First-principles data

## Si8C7Ge [Pm], +1% biaxial strain parallel to (001)
PBE+D3(BJ) results
density of states within about 0.4 eV of the Fermi level: 0.080 states/eV per atom